At the the RPA on formation and cohesion (on r2SCAN's orbitals) level, NbCoB (Pnma) (remark: from ferromagnetic hcp Co) shows a random-phase-approximation (RPA) formation energy of -0.56 eV/atom.

According to DFT-r2SCAN, a (211)-oriented surface of Mn8Ge (I4/mmm, #139) has an electron work function of 3.86 eV.

At the PBEsol+DMFT at 600 K with a fixed double counting level, V2FeC2 (I4/mmm, #139) (double counting: fixed, bands: pbesol, kelvin: 600) shows a relative DMFT spectral weight of the magnetic ions at the poorer gap edge (taken as 0 for no gap or a gap set by a wide band) of 0.00 %.

At the r2SCAN+U level, Zn2MnO3 (Cm, #8) shows a largest atomic magnetic moment of 4.00 Bohr magnetons, a Js of 0.00 T and an energy of the lowest non-ferromagnetic order relative to the ferromagnetic state of -81 meV per magnetic atom.

According to DFT-r2SCAN, Os2Si (Cmcm) has an E_form of -0.12 eV/atom.

According to DFT-r2SCAN, La2Ni (C2/m, #12) has a computed electronic band gap of 0.00 eV.

At the DFT-r2SCAN level, Zn3O2 (R-3m) shows an E_form of -1.14 eV/atom.

According to DFT-r2SCAN, Mn2SiO5 (C2/c, #15) has a mean atomic volume of 11.1 Å3/atom.

According to r2SCAN+rVV10, BiRuO5 (Cc, #9) has a mean atomic volume of 11.8 Å3/atom.

According to DFT-HSE06, Rb3Fe2GaO6 (P2221) has a computed electronic band gap of 4.46 eV.

According to r2SCAN+rVV10, CuCdSi3As5 (C2, #5) has a magnetic moment per atom of 0.00 Bohr magnetons per atom.

At the r2SCAN+U level, ZnFeO2 (P-4m2, #115) shows a shear elastic modulus of 27 GPa and a Young's modulus of elasticity of 76 GPa.

According to DFT-r2SCAN, Ru3Si (P4/mmm, #123) has a mean atomic volume of 13.0 Å3/atom.

At the DFT-r2SCAN level, VPdGe (Pnma, #62) shows a theoretical density of 8.40 g cm⁻³, a formation energy with respect to competing phases of 47 meV atom⁻¹, a cohesion energy of 4.64 eV/atom and an electronic density of states at the Fermi level N(EF) of 0.17 per eV per atom.

At the r2SCAN+rVV10 level, Th5CdGe4 (R3m) shows a theoretical density of 9.00 g cm⁻³, a cohesion energy of 5.58 eV/atom and an electronic density of states at the Fermi level N(EF) of 0.496 per eV per atom.

At the LAK level, Ba4SiP4 (P4_2/nmc, #137) shows a mean atomic volume of 31.8 Å3/atom.